DFT results

scalar-relativistic CCSD(T) run on an isolated pair of neutral He and Hf atoms, lowest electronic state found, relative to the separate atoms (remark: not checked against measurements) finished: pair interaction energy at an interatomic distance of 0.35 Å = 654.9 eV, pair interaction energy at an interatomic distance of 0.4 Å = 462.6 eV, pair interaction energy at an interatomic distance of 0.45 Å = 333.6 eV, pair interaction energy at an interatomic distance of 0.5 Å = 244.6 eV
scalar-relativistic r2SCAN run on pair of neutral Al and K atoms in vacuum, lowest electronic state identified finished: E_HOMO at R = 2.6 Å = -2.66 eV, E_HOMO at R = 2.8 Å = -2.84 eV
r2SCAN-D4//ωB97X-D3(BJ) run on post-reactive complex for InCl3 + Zn(C2H5)2 → In(C2H5)Cl2 + Zn(C2H5)Cl (ligand exchange, gas phase), spin-zero state (remark: not checked against measurements) finished: enthalpy at 298 K with respect to the infinitely separated reactants = -175.3 kJ mol⁻¹
DFT-PBEsol run on Ruddlesden-Popper Ca3Hf2O7, (001) film at -2% biaxial strain, space group Cmc21, the ideal Ruddlesden-Popper cell's axes a ≤ b, single domain at 0 K and fixed strain (remark: not checked against measurements) finished: cross-plane relative permittivity εr from the D–E chord between ±1 MV/cm = 25.1, induced out-of-plane polarisation at a field of 1 MV/cm = 2.14 μC/cm2, energy-storage density W at 1 MV/cm normal to the film = 1.07 J/cm³
r2SCAN ΔSCF run on c-Si, Ni in an interstitial position complexed with N at a substitutional site, charge +1, atom: N with 3 Si at 1.88 to 1.93 Å and 1 Ni at 1.93 Å, part of the defect (remark: such values missed their lab check; one k-point can split like atoms by about 0.3 eV; less sure, as charge may have moved towards the hole) finished: N 1s core-level binding energy shift relative to substitutional N on the Si site in charge state -1 = 1.46 eV, final-state contribution to the N 1s core-level shift relative to N on the Si site in charge state -1 = -0.27 eV
DFT-r2SCAN run on Ti impurity at the Σ7 (21-30)[0001] symmetric tilt grain boundary in hexagonal close-packed Ru, substituted for the most compressed Ru atom, one solute atom per 0.61 nm² of grain boundary (remark: this method missed its lab check) finished: energy change on moving the solute from a substitutional site in bulk Ru to the segregation site = -0.43 eV
DFT-PBEsol run on Ge(100)-(2×1) with 0.5 ML OH and 0.5 ML H (one of each on every dimer, OH all on one side of the row), band of the Mo-O stretch of O bonded to Ge and Mo (mixed with the Ge-O stretch of O bonded to Ge and Mo; one mode per cell) at the reacting site after the step O-H* + MoO2Cl2 → O-MoO2Cl* + HCl, 1.3 nm² per periodic cell (remark: the product may have lower forms) finished: average length of the stretching bonds = 1.849 angstrom
DFT-r2SCAN run on amorphous InGaZnO4 (a-InGaZnO4), O atom (neighbours Ga at 1.85 Å (which has 3 O), In at 2.07 Å (6 O), In at 2.08 Å (5 O); 2.69 Å from the defect) at an O vacancy holding one H (charge +1; as H on metal; the missing O was bonded to 2 Ga and 1 Zn; nearest metals Ga at 1.8 Å, Zn at 2.0 Å, Ga at 2.8 Å, In at 2.9 Å and In at 3.4 Å) (remark: such values missed their lab check; a learned potential made the glass; includes a lasting rearrangement of the glass) finished: ¹⁷O QCC (C_Q) = 5.01 MHz, EFG asymmetry parameter η = 0.21
r2SCAN-D4//ωB97X-D3(BJ) run on gas-phase dissociative electron attachment e⁻ + Si(CH2tBu)F3 → SiF3⁻ + CH2tBu (remark: not checked against measurements) finished: 0 K thermochemical threshold energy = 1.74 eV
ωB97M-V//ωB97X-D3(BJ) run on gas-phase dissociation Al(O2CH)⁻ (rearranged) → Al + O2CH⁻ (remark: not checked against measurements; the ion is at best metastable) finished: energy of dissociation at 0 K = 1.99 eV
DFT-PBEsol run on Cu self-diffusion along the Σ11 (113)[1-10] symmetric tilt grain boundary in fcc Cu (remark: the same calculation in r2SCAN missed its lab check) finished: V_Cu formation energy = 1.10 eV, self-interstitial formation energy in Cu = 2.09 eV
DFT (LDA) run on Hf0.5Zr0.5O2 in the tetragonal P42/nmc structure with Tm replacing 18.8% of the cations, charge-balanced by vacancies on 4.69% of the O sites, zero stress, one Hf13Zr13Tm6O61 special quasirandom structure (SQS) (remark: the same calculation in r2SCAN+rVV10 missed its lab check; nearer to cubic than to tetragonal) finished: mean static dielectric constant at fixed strain = 31.1, minimum principal value of the static relative permittivity tensor at fixed strain = 27.3, middle principal static relative permittivity at fixed strain = 32.5, largest principal static εr at constant strain = 33.5
r2SCAN+rVV10//rev-vdW-DF2 run on MoSi2(112) slab in I4/mmm, tetragonal, outer planes as cut: Mo/Si/Si/Mo at depths of 0.0/0.6/1.3/2.0 Å, axes: 3.2 × 3.2 × 7.9 Å (remark: not checked against measurements) finished: vacuum work function = 3.56 eV [experiment: MoSi2 (I4/mmm): work function = 4.5 eV]
DFT-HSE06 run on zincblende InP, Gd replacing In finished: nearest-neighbour Gd–P distance, charge state 0 = 2.67 angstrom, Gd off-site displacement, q = 0 = 0.14 angstrom
HISS run on interstitial H near the interface of HfO2/SiO2 on Si0.75Ge0.25(001) strained to Si, 0.7 Å into the amorphous SiO2 from interface 4, the lower (001) face of Si0.75Ge0.25 against SiO2, bonded to 1 O at charge +1, bonded to 1 Si at charge -1, Fermi level at the VBM of Si0.75Ge0.25, against H2 molecules (remark: one site in one model; its depth differs with its charge; not checked against measurements) finished: formation energy of the defect with charge q = +1 = 0.03 eV
LAK on r2SCAN geometries run on amorphous oxide with a metal composition of In:Ga:Zn = 5:1:3, In atom (bonded to 5 O at 2.09 to 2.22 Å), undefected host, quenched structure no. 3 (remark: such values missed their lab check, which had only other elements; a learned potential made the glass; the sign means little, as η is near 1) finished: quadrupole coupling constant C_Q of ¹¹⁵In = -152 MHz
rev-vdW-DF2 run on AlHBr on Al-terminated γ-TiAl(110) (remark: some starts fell apart, so it may be short-lived) finished: net QTAIM charge on the adsorbate = -0.80 e, adsorbate-induced work function change, one adsorbate per 1.37 nm² = 0.38 eV, top harmonic vibrational frequency of the adsorbed species = 1298 cm-1
DFT-r2SCAN run on hydrogen-occupied oxygen vacancy (one H) in a-In-Ga-Zn-O, metal atomic ratio In:Ga:Zn = 2:3:1, Fermi level at Ec, μ referenced to ½E[O2] and ½E[H2] (remark: a learned potential made the glass; not checked against measurements; some of its traps are shallow in r2SCAN, and may ionise in a larger cell) finished: standard deviation of the formation energy over sites, charge state -1 = 0.58 eV
r2SCAN-D4//PBE0-D3(BJ) run on gas-phase reaction Mo(OiPr)5 → Mo(OH)(OiPr)4 + propene (remark: not checked against measurements) finished: enthalpy of reaction at 298 K = 72.0 kJ mol⁻¹
ωB97M-V/SMD//B3LYP-D4 run on H3PO4-assisted Si-O hydrolysis step in aqueous etching of SiO2 (modeled by the Si(OH)2F-OSiH3 cluster), 3 additional explicit water molecules, 1 M etchant, associative mechanism (remark: this method missed its lab check) finished: G_rel of the 4th TS (Si–O bond-breaking step, 25 °C, separated reactants as reference) = 50.6 kJ mol⁻¹, G_rel of the product complex (25 °C, reference: infinitely separated reactants) = 28.7 kJ mol⁻¹
r2SCAN + Boltzmann transport with a constant relaxation time run on NbOsTe4 in Pmn21, r2SCAN structure, axes a < b < c (remark: this method missed its lab check on Hall coefficients for a constant mean free path; without dispersion, so weakly bound layers or chains may lie too far apart; so anisotropic that a polycrystal's value can lie far from the mean) finished: ordinary RH (B ∥ a, B → 0, 295 K) = 34.0 ×10⁻¹⁰ m³/C, ordinary Hall coefficient for B ∥ b and ωcτ ≪ 1 at 295 K (RH < 0 for electrons) = 20.6 ×10⁻¹⁰ m³/C, ordinary Hall coefficient R0 in the low-field limit (T = 295 K, H ∥ c, negative for electrons) = 18.5 ×10⁻¹⁰ m³/C, ordinary Hall effect (OHE) coefficient averaged over orientations at 295 K (weak field, negative for electrons) = 24.4 ×10⁻¹⁰ m³/C
ωB97M-V without VV10//ωB97X-D3(BJ) run on gaseous Se(CF3)Cl, name: chloro(trifluoromethyl)selenium (remark: not checked against measurements) finished: mean static electronic polarizability volume α′ = 8.60 Å³
r2SCAN+rVV10 run on methylated amorphous SiO2 with 2.8 × 10¹⁴ Si-CH3/cm² and 1.4 × 10¹⁴ OH/cm² (SiOCH model), BCl3 adsorbed, in-plane cell area 1.45 nm² (remark: one patch of a glass that a learned potential made; the slab may have a lower form) finished: adsorption-induced change in cell dipole moment, positive with the positive end outward = -0.42 e Å, shift in the adsorption energy due to zero-point vibrations = 0.04 eV, adsorption entropy ΔS_ads at 250 °C and 1 bar, harmonic approximation = -169 J/(mol K)
harmonic transition-state theory on rev-vdW-DF2 run on the reaction Mo(NH)F4* → Mo(NH)F3* + F* on Mo/N-terminated β-Mo2N(001) (remark: this method missed its lab check on barriers) finished: log10(kf/s⁻¹) at 200 °C = 6.8, log10(kf/s⁻¹) at 300 °C = 7.9, log10(kf/s⁻¹) at 400 °C = 8.7, log10 of the reverse reaction rate per site in s⁻¹ at unit coverages and 300 °C = 4.0